First-principles data

## Cd2Hg2S3Se [#156]
LDA results
elastic constant C44: 10.93 GPa
polycrystalline Poisson's ratio ν (Hill average): 0.405
longitudinal sound speed in the polycrystalline material: 3.588 km/s
v_t (polycrystal): 1.436 km/s
Debye temperature (elastic): 165.0 K

## SrAgSeH [P4/nmm]
PET-MAD-S 1.6 (machine-learned potential) results
elastic constant C44: 26.04 GPa
polycrystalline Poisson's ratio ν (Hill average): 0.277
longitudinal sound speed in the polycrystalline material: 3.747 km/s
v_t (polycrystal): 2.080 km/s
Debye temperature (elastic): 254.3 K